At the HSE06 on r2SCAN+rVV10 geometries level, polar Pca2₁ Hf0.5Zr0.5O2 containing Ba on 6.25% of cation sites together with compensating O-site vacancies on 3.12% of O sites ((111) film at +2% biaxial strain, one quasi-random Hf15Zr15Ba2O62 cell, uniform polarization reversal through the tetragonal structure) (remark: not checked against measurements; the polar phase is strongly distorted; the tetragonal structure is distorted; the reversed state isn't stable) shows a barrier to reach the tetragonal phase of 18.5 meV per formula unit. At the HSE06 on r2SCAN+rVV10 geometries level, polar Pca2₁ Hf0.25Zr0.75O2 containing Ba on 3.12% of cation sites together with compensating O-site vacancies on 1.56% of O sites (stress-free, one quasi-random Zr24Hf7BaO63 cell, uniform polarization reversal through the tetragonal structure) (remark: not checked against measurements; the tetragonal structure is distorted; the reversed state isn't stable) shows a barrier to reach the tetragonal phase of 28.8 meV per formula unit.